clean MgO(100), etch step *OH + *OH → *O + H2O(g) (H2O forming from OH and a neighbouring OH; once the site has reacted with 2 HF), 1.41 nm² cell / RPBE//r2SCAN+rVV10 (remark: not checked against measurements; a higher saddle may lie on the way; the initial surface may have a lower form; the saddle covers only a later part of the step; the saddle covers only part of the step) / E(TS) − E(adsorbed products) 0.80 eV
BaRhGe₃ (space group I4mm, tetragonal), r2SCAN structure / r2SCAN + Boltzmann transport with a constant mean free path (remark: this method missed its lab check; a component's sign depends on the scattering that is assumed; the bands' parts of the mean Hall coefficient nearly cancel, so unequal scattering could change even its sign) / low-field ordinary Hall constant at 295 K for a field applied along the a direction (positive if hole-like) -0.890 ×10⁻¹⁰ m³/C / R_H (ordinary, B → 0, B ∥ c, T = 295 K, negative if electron-like) 2.40 ×10⁻¹⁰ m³/C / direction-averaged initial slope dρ_H/dB of the ordinary Hall resistivity at 295 K (negative if electron-like) 0.206 ×10⁻¹⁰ m³/C
amorphous Ga2O3, O vacancy holding one H (charge 0; as H on metal; the missing O was bonded to 3 Ga; nearest metals Ga at 1.8 Å, Ga at 1.8 Å, Ga at 2.5 Å, Ga at 3.1 Å and Ga at 3.4 Å) / HSE (remark: not checked against measurements; a learned potential made the glass) / energy with respect to the mean of the two adjacent charge states (positive means this state is never stable) 1.32 eV
amorphous 2:1:3 indium-gallium-zinc oxide, Ga atom (bonded to 4 O; 3.40 Å from the defect) at interstitial H (charge +1; as a hydroxyl; nearest metals Zn at 2.5 Å, Zn at 2.5 Å, In at 2.7 Å, Zn at 2.7 Å and In at 3.0 Å) / r²SCAN (remark: such values missed their lab check; a learned potential made the glass; the sign means little, as η is near 1) / gallium-71 quadrupolar coupling C_Q 16.1 MHz / asymmetry parameter of the nuclear quadrupole interaction 0.92
bare Co(0001) surface, C atom (bonded to H and 2 C, and to Co of the surface; one of 3 alike) of intact adsorbed benzene, coverage 1.19 per nm² / r2SCAN ΔSCF on r2SCAN+rVV10 geometries (remark: not checked against measurements) / core-level C 1s binding-energy shift (relative to C bonded to H and 2 C in gaseous C6H6, after adding the adsorbate-free surface's work function) -1.07 eV / initial-state part of the C 1s shift (relative to C bonded to H and 2 C in gaseous C6H6, after adding the adsorbate-free surface's work function) 1.95 eV / final-state (screening) part of the C 1s shift (relative to C bonded to H and 2 C in gaseous C6H6, after adding the adsorbate-free surface's work function) -3.02 eV
HBr adsorbed on bare hexagonal La₂O₃(0001), coverage 0.83 per nm², intact / ωB97M-V//r2SCAN+rVV10 (remark: not checked against measurements; at best metastable, as a reacted form is lower in r2SCAN+rVV10) / ΔE_ads (negative means binding) -0.30 eV
amorphous Si3N4 with 4.3 NH2 and 4.3 NH per nm², RuO4 adsorbed, 1.16 nm² cell / rev-vdW-DF2//r2SCAN+rVV10 (remark: not checked against measurements; an electron probably moves on adsorption; its electronic state is in doubt; one patch of a glass that a learned potential made; the slab has a lower form) / ΔE_ads for the molecularly adsorbed state (negative = stable) -0.70 eV
aqueous oxidation of the Ge-Ge bond of Ge(SiH3)2(OH)-GeH3 (a cluster model of SiGe) by HO2⁻, 3 further explicit waters, etchant at 1 mol/L, one-step oxidation / ωB97M-V/SMD//B3LYP-D4 (remark: this method missed its lab check) / E_elec(RC) rel. to isolated reactants -45.7 kJ/mol / electronic energy of the transition state relative to the separated reactants (2 Ge-O bonds form, Ge-Ge breaks, O-O breaks and H transfer) 22.9 kJ/mol / electronic energy ΔE of the product complex referenced to the free reactants -405.6 kJ/mol
2H-stacked WS₂ (P63/mmc) in which bromine substitutes for 1.56% of the sulfur atoms (impurity density 5.7×10²⁰ cm⁻³), bulk layered crystal, periodic array of neutral dopants, at the undoped r2SCAN+rVV10 lattice, no spin-orbit coupling / TASK on r2SCAN+rVV10 geometries (remark: not checked against measurements; its carriers are neither clearly free nor bound) / host-core-aligned shift of the valence band maximum (VBM) with doping -0.021 eV / unfolded spectral weight of the valence band maximum 99 % / Br character at the top of the valence band 0.1 % / exchange splitting of the valence band maximum (minority minus majority spin) 0.022 eV
conversion of the ring species cyclo[CH₂CH₂CH₂CH₂CH₂CH₂CH₂CH]* to cyclo[CH₂CH₂CH₂CH₂CH₂CH₂CHCH]* with release of H* onto Ir(111) / RPBE//rev-vdW-DF2 (remark: not checked against measurements) / reaction energy with each species adsorbed separately -0.42 eV
decomposition of adsorbed cyclo[C(CCO)CCHCHCH] to adsorbed cyclo[C(C)CCHCHCH] and adsorbed CO on Rh(211) / RPBE//rev-vdW-DF2 / activation energy from the adsorbed reactant 0.36 eV
S substituting for Co at the coincidence interface of Si-terminated CoSi2(111) with Ta-terminated WC-type TaN(0001), one solute atom per 0.86 nm², matched at 7:12 surface cells, rotated by 10.9°, TaN strained by -2.2% and -2.2% / r²SCAN (remark: not checked against measurements; an idealized interface, with no sites tried inside the TaN) / lowest segregation energy, referenced to a substitutional site in bulk CoSi₂ (negative values favour segregation) -0.08 eV
low quartz (SiO₂), P-F pair (P(Si)–F(O)), charge -1, spin 1/2, about C1 symmetry / DD-PBE0 on HSE06 geometries (remark: this charge is never the stable one) / total spin population on the F atoms 0.04 electrons / total spin population on the O atoms 0.28 electrons / total spin population on the P atoms 0.41 electrons / total spin population on the Si atoms 0.27 electrons
supported W_3 cluster on a single layer of MoTe₂, lowest form found, unreacted with the surface / GGA-PBEsol (remark: the same calculation in r2SCAN+rVV10 missed its lab check; an atom lies within the surface; includes the cost of raising sunken adatoms to the surface; rests on an intact structure that is metastable against reacting with the surface; the flat form isn't level) / E_b/n relative to isolated adatoms (positive = attractive) -0.82 eV / binding energy of one atom to the rest of the adsorbed cluster, relative to an isolated adatom (positive if bound) 1.07 eV
initially bare Si0.5Ge0.5(100), with buckled dimers (p(2×2)), after adsorbing 3.3 F per nm², 1.23 nm² cell / r2SCAN+rVV10 (remark: from a provisional projection; one random arrangement of the alloy) / mean ICOHP for F-Si pairs where the added F binds to 1 Si -8.00 eV / mean F-Si bond order (ICOBI) for added F bonded to 1 Si 0.66
monoclinic HfO₂ (space group P2₁/c, monoclinic), W on the Hf site, net spin 0 μB at charge +2 and 1 μB at charge +1 / HISS (remark: such barriers missed their lab check, and real ones can be far lower) / electron capture barrier E_b (classical, CCD, initial charge state q = +2) 1.43 eV / Marcus barrier for electron capture in charge state +2 1.51 eV